Simulation summary

Q: What does r2SCAN meta-GGA give for LiCaAs (Pnma)?
A: The vibrational free energy at 50 K is 40 meV per atom, the vibrational free energy at 100 K is 37 meV per atom, the vibrational free energy at 200 K is 22 meV per atom, the vibrational free energy at 298 K is -3 meV per atom, the vibrational free energy at 600 K is -121 meV per atom and the vibrational free energy at 1000 K is -335 meV per atom.

Q: What does r²SCAN+rVV10 give for Tl2CO3 (C2/m)?
A: The vibrational free energy at 50 K is 73 meV per atom, the vibrational free energy at 100 K is 67 meV per atom, the vibrational free energy at 200 K is 45 meV per atom, the vibrational free energy at 298 K is 15 meV per atom, the vibrational free energy at 600 K is -112 meV per atom and the vibrational free energy at 1000 K is -332 meV per atom.

Task: estimate the r2SCAN meta-GGA result for Zr9Ni2P4 (P4/mbm).
Answer: vibrational free energy at 50 K 36 meV per atom, vibrational free energy at 100 K 34 meV per atom, vibrational free energy at 200 K 19 meV per atom, vibrational free energy at 298 K -7 meV per atom, vibrational free energy at 600 K -127 meV per atom and vibrational free energy at 1000 K -345 meV per atom

Q: What does r2SCAN meta-GGA give for CaHg2 (P6/mmm)?
A: The vibrational free energy at 50 K is 14 meV per atom, the vibrational free energy at 100 K is 4 meV per atom, the vibrational free energy at 200 K is -32 meV per atom, the vibrational free energy at 298 K is -79 meV per atom, the vibrational free energy at 600 K is -269 meV per atom and the vibrational free energy at 1000 K is -580 meV per atom.

Q: What does r²SCAN+U give for CaFeO2Cl (C2/m)?
A: The vibrational free energy at 50 K is 54 meV per atom, the vibrational free energy at 100 K is 52 meV per atom, the vibrational free energy at 200 K is 41 meV per atom, the vibrational free energy at 298 K is 21 meV per atom, the vibrational free energy at 600 K is -78 meV per atom and the vibrational free energy at 1000 K is -266 meV per atom.

Task: estimate the r²SCAN+U result for FeGaTeO6 (P-31c).
Answer: vibrational free energy at 50 K 74 meV per atom, vibrational free energy at 100 K 73 meV per atom, vibrational free energy at 200 K 67 meV per atom, vibrational free energy at 298 K 54 meV per atom, vibrational free energy at 600 K -21 meV per atom and vibrational free energy at 1000 K -175 meV per atom

Q: What does r²SCAN+rVV10 give for Sb8Se3S9 (P-1)?
A: The vibrational free energy at 50 K is 28 meV per atom, the vibrational free energy at 100 K is 22 meV per atom, the vibrational free energy at 200 K is -1 meV per atom, the vibrational free energy at 298 K is -34 meV per atom, the vibrational free energy at 600 K is -181 meV per atom and the vibrational free energy at 1000 K is -435 meV per atom.

Q: What does r²SCAN+rVV10 give for Mg2Al2Se3S2 (P-3m1)?
A: The vibrational free energy at 50 K is 41 meV per atom, the vibrational free energy at 100 K is 38 meV per atom, the vibrational free energy at 200 K is 23 meV per atom, the vibrational free energy at 298 K is -2 meV per atom, the vibrational free energy at 600 K is -119 meV per atom and the vibrational free energy at 1000 K is -332 meV per atom.

Task: estimate the r²SCAN+rVV10 result for SnSbBS4 (P2_1).
Answer: vibrational free energy at 50 K 47 meV per atom, vibrational free energy at 100 K 43 meV per atom, vibrational free energy at 200 K 24 meV per atom, vibrational free energy at 298 K -4 meV per atom, vibrational free energy at 600 K -129 meV per atom and vibrational free energy at 1000 K -353 meV per atom

Task: estimate the r²SCAN+rVV10 result for BaSb2F12 (P-1).
Answer: vibrational free energy at 50 K 55 meV per atom, vibrational free energy at 100 K 52 meV per atom, vibrational free energy at 200 K 38 meV per atom, vibrational free energy at 298 K 15 meV per atom, vibrational free energy at 600 K -91 meV per atom and vibrational free energy at 1000 K -290 meV per atom

Task: estimate the r2SCAN meta-GGA result for AlCmO3 (R-3c).
Answer: vibrational free energy at 50 K 69 meV per atom, vibrational free energy at 100 K 67 meV per atom, vibrational free energy at 200 K 58 meV per atom, vibrational free energy at 298 K 41 meV per atom, vibrational free energy at 600 K -44 meV per atom and vibrational free energy at 1000 K -212 meV per atom

Q: What does r²SCAN+U give for double perovskite Ba2NiMoO6?
A: The vibrational free energy at 50 K is 58 meV per atom, the vibrational free energy at 100 K is 56 meV per atom, the vibrational free energy at 200 K is 45 meV per atom, the vibrational free energy at 298 K is 26 meV per atom, the vibrational free energy at 600 K is -70 meV per atom and the vibrational free energy at 1000 K is -254 meV per atom.

Q: What does r2SCAN meta-GGA give for RhF3 (R-3c)?
A: The vibrational free energy at 50 K is 62 meV per atom, the vibrational free energy at 100 K is 61 meV per atom, the vibrational free energy at 200 K is 52 meV per atom, the vibrational free energy at 298 K is 35 meV per atom, the vibrational free energy at 600 K is -52 meV per atom and the vibrational free energy at 1000 K is -225 meV per atom.

Task: estimate the r2SCAN meta-GGA result for SrTiO3 (P2_1/m).
Answer: vibrational free energy at 50 K 65 meV per atom, vibrational free energy at 100 K 63 meV per atom, vibrational free energy at 200 K 52 meV per atom, vibrational free energy at 298 K 34 meV per atom, vibrational free energy at 600 K -58 meV per atom and vibrational free energy at 1000 K -235 meV per atom

Q: What does r2SCAN meta-GGA give for AgCrHfS4 (Imma)?
A: The vibrational free energy at 50 K is 38 meV per atom, the vibrational free energy at 100 K is 34 meV per atom, the vibrational free energy at 200 K is 17 meV per atom, the vibrational free energy at 298 K is -10 meV per atom, the vibrational free energy at 600 K is -134 meV per atom and the vibrational free energy at 1000 K is -357 meV per atom.

Q: What does r2SCAN meta-GGA give for Sr2Hf7O16 (R-3)?
A: The vibrational free energy at 50 K is 64 meV per atom, the vibrational free energy at 100 K is 62 meV per atom, the vibrational free energy at 200 K is 53 meV per atom, the vibrational free energy at 298 K is 36 meV per atom, the vibrational free energy at 600 K is -53 meV per atom and the vibrational free energy at 1000 K is -227 meV per atom.

Q: What does r2SCAN meta-GGA give for Re3P4 (C2/m)?
A: The vibrational free energy at 50 K is 48 meV per atom, the vibrational free energy at 100 K is 46 meV per atom, the vibrational free energy at 200 K is 35 meV per atom, the vibrational free energy at 298 K is 15 meV per atom, the vibrational free energy at 600 K is -87 meV per atom and the vibrational free energy at 1000 K is -280 meV per atom.

Q: What does r²SCAN+rVV10 give for MgCdTe2 (P-4m2)?
A: The vibrational free energy at 50 K is 23 meV per atom, the vibrational free energy at 100 K is 15 meV per atom, the vibrational free energy at 200 K is -12 meV per atom, the vibrational free energy at 298 K is -51 meV per atom, the vibrational free energy at 600 K is -214 meV per atom and the vibrational free energy at 1000 K is -490 meV per atom.

Q: What does r²SCAN+rVV10 give for Pb2PdBr6 (P21/c)?
A: The vibrational free energy at 50 K is 16 meV per atom, the vibrational free energy at 100 K is 7 meV per atom, the vibrational free energy at 200 K is -26 meV per atom, the vibrational free energy at 298 K is -71 meV per atom, the vibrational free energy at 600 K is -253 meV per atom and the vibrational free energy at 1000 K is -554 meV per atom.

Task: estimate the r2SCAN meta-GGA result for Ir3Ge7 (Im-3m).
Answer: vibrational free energy at 50 K 31 meV per atom, vibrational free energy at 100 K 28 meV per atom, vibrational free energy at 200 K 10 meV per atom, vibrational free energy at 298 K -18 meV per atom, vibrational free energy at 600 K -149 meV per atom and vibrational free energy at 1000 K -382 meV per atom

Q: What does r2SCAN meta-GGA give for Ba3MgIrO6 (R-3c)?
A: The vibrational free energy at 50 K is 51 meV per atom, the vibrational free energy at 100 K is 48 meV per atom, the vibrational free energy at 200 K is 35 meV per atom, the vibrational free energy at 298 K is 13 meV per atom, the vibrational free energy at 600 K is -93 meV per atom and the vibrational free energy at 1000 K is -291 meV per atom.

Q: What does r2SCAN meta-GGA give for USi3 (Pm-3m)?
A: The vibrational free energy at 50 K is 41 meV per atom, the vibrational free energy at 100 K is 38 meV per atom, the vibrational free energy at 200 K is 24 meV per atom, the vibrational free energy at 298 K is 0.0 meV per atom, the vibrational free energy at 600 K is -114 meV per atom and the vibrational free energy at 1000 K is -324 meV per atom.

Task: estimate the r2SCAN meta-GGA result for Cu7Si (Fm-3m).
Answer: vibrational free energy at 50 K 33 meV per atom, vibrational free energy at 100 K 30 meV per atom, vibrational free energy at 200 K 13 meV per atom, vibrational free energy at 298 K -14 meV per atom, vibrational free energy at 600 K -142 meV per atom and vibrational free energy at 1000 K -369 meV per atom

Q: What does r2SCAN meta-GGA give for Ba2CaO3 (P-3m1)?
A: The vibrational free energy at 50 K is 35 meV per atom, the vibrational free energy at 100 K is 32 meV per atom, the vibrational free energy at 200 K is 14 meV per atom, the vibrational free energy at 298 K is -14 meV per atom, the vibrational free energy at 600 K is -142 meV per atom and the vibrational free energy at 1000 K is -371 meV per atom.

Q: What does r²SCAN+rVV10 give for CuSbS3 (R-3)?
A: The vibrational free energy at 50 K is 39 meV per atom, the vibrational free energy at 100 K is 36 meV per atom, the vibrational free energy at 200 K is 20 meV per atom, the vibrational free energy at 298 K is -6 meV per atom, the vibrational free energy at 600 K is -126 meV per atom and the vibrational free energy at 1000 K is -345 meV per atom.

Task: estimate the r2SCAN meta-GGA result for AlB2-type TaB2 (P6/mmm).
Answer: vibrational free energy at 50 K 85 meV per atom, vibrational free energy at 100 K 84 meV per atom, vibrational free energy at 200 K 76 meV per atom, vibrational free energy at 298 K 62 meV per atom, vibrational free energy at 600 K -11 meV per atom and vibrational free energy at 1000 K -162 meV per atom

Q: What does r²SCAN+rVV10 give for AgAlGeSe4 (I-4)?
A: The vibrational free energy at 50 K is 30 meV per atom, the vibrational free energy at 100 K is 25 meV per atom, the vibrational free energy at 200 K is 3 meV per atom, the vibrational free energy at 298 K is -30 meV per atom, the vibrational free energy at 600 K is -174 meV per atom and the vibrational free energy at 1000 K is -423 meV per atom.

Q: What does r2SCAN meta-GGA give for BaPdSn3 (I4mm)?
A: The vibrational free energy at 50 K is 18 meV per atom, the vibrational free energy at 100 K is 11 meV per atom, the vibrational free energy at 200 K is -18 meV per atom, the vibrational free energy at 298 K is -59 meV per atom, the vibrational free energy at 600 K is -229 meV per atom and the vibrational free energy at 1000 K is -514 meV per atom.

Q: What does r²SCAN+rVV10 give for AlGeS (R-3m)?
A: The vibrational free energy at 50 K is 45 meV per atom, the vibrational free energy at 100 K is 42 meV per atom, the vibrational free energy at 200 K is 29 meV per atom, the vibrational free energy at 298 K is 6 meV per atom, the vibrational free energy at 600 K is -105 meV per atom and the vibrational free energy at 1000 K is -310 meV per atom.

Task: estimate the r2SCAN meta-GGA result for Cu3In3O8 (P21/c).
Answer: vibrational free energy at 50 K 62 meV per atom, vibrational free energy at 100 K 61 meV per atom, vibrational free energy at 200 K 51 meV per atom, vibrational free energy at 298 K 34 meV per atom, vibrational free energy at 600 K -55 meV per atom and vibrational free energy at 1000 K -229 meV per atom

Task: estimate the r2SCAN meta-GGA result for RbPt2S3 (R-3m).
Answer: vibrational free energy at 50 K 36 meV per atom, vibrational free energy at 100 K 32 meV per atom, vibrational free energy at 200 K 12 meV per atom, vibrational free energy at 298 K -18 meV per atom, vibrational free energy at 600 K -151 meV per atom and vibrational free energy at 1000 K -386 meV per atom

Task: estimate the r2SCAN meta-GGA result for ScGaS3 (Pnma).
Answer: vibrational free energy at 50 K 42 meV per atom, vibrational free energy at 100 K 40 meV per atom, vibrational free energy at 200 K 26 meV per atom, vibrational free energy at 298 K 2 meV per atom, vibrational free energy at 600 K -111 meV per atom and vibrational free energy at 1000 K -320 meV per atom